When Li2BeSiS4 in I-4 is calculated with r2SCAN, the net magnetic moment is 0.0 μB per atom.

We ran PBE on MnKBr2Cl2 in R-3, rhombohedral and found that its net magnetic moment is 0.7 μB per atom.

We ran r2SCAN on Au5Rb4 in R-3m, rhombohedral and found that its net magnetic moment is 0.0 μB per atom.

We ran r2SCAN on Sn2AlInLi2 in P-4m2, tetragonal and found that its net magnetic moment is 0.0 μB per atom.

We ran r²SCAN+rVV10 on Fe4Co2SiP in P-4m2 and found that its net magnetic moment is 1.4 μB per atom.

When TiNbI5 in P-1 is calculated with r²SCAN+D4, the net magnetic moment is 0.0 μB per atom.

We ran r²SCAN+rVV10 on GeAsF7 in R3m, rhombohedral and found that its net magnetic moment is 0.0 μB per atom.

We ran r2SCAN on Rb2Li2SnO4 in P-1 and found that its net magnetic moment is 0.0 μB per atom.

When FeLiH3 in Pm-3m, cubic is calculated with r2SCAN, the net magnetic moment is 0.0 μB per atom.

When TiAg2Se3 in Cmm2, orthorhombic is calculated with HSE06+D3, the net magnetic moment is 0.0 μB per atom.

We ran r²SCAN+rVV10 on NbTeI in C2/m and found that its net magnetic moment is 0.0 μB per atom.

We ran r2SCAN on Na3Bi3O8 in Pm and found that its net magnetic moment is 0.0 μB per atom.

When Al2GaCoO6 in R3, rhombohedral is calculated with r²SCAN+U, the net magnetic moment is 0.0 μB per atom.

We ran PBE on BiGd2 in P63/mmc, hexagonal and found that its net magnetic moment is 5.1 μB per atom.

We ran r²SCAN+U on TcMnBa2O6 in P-3m1, trigonal and found that its net magnetic moment is 0.0 μB per atom.

When Sn3ZnS4 in R3m, rhombohedral is calculated with r²SCAN+rVV10, the net magnetic moment is 0.0 μB per atom.

We ran r²SCAN+rVV10 on double perovskite Cs2AgGaBr6 in Fm-3m and found that its net magnetic moment is 0.0 μB per atom.

When YK3F6 in Fm-3m, cubic is calculated with HSE06, the net magnetic moment is 0.0 μB per atom.

We ran r²SCAN+U on Fe5O8 in C2/m, monoclinic and found that its net magnetic moment is 0.3 μB per atom.

When TcAl4ZnS8 in Cm, monoclinic is calculated with r²SCAN+rVV10, the net magnetic moment is 0.0 μB per atom.

When Rh2BaP2 in I4/mmm, tetragonal is calculated with r2SCAN, the net magnetic moment is 0.0 μB per atom.

When Li2ScGaO4 in I-4m2 is calculated with r2SCAN, the net magnetic moment is 0.0 μB per atom.

When LiBaCuS2 in P4/nmm is calculated with r²SCAN+rVV10, the net magnetic moment is 0.0 μB per atom.

When Li3Pd4In4 in P3m1 is calculated with r²SCAN+rVV10, the net magnetic moment is 0.0 μB per atom.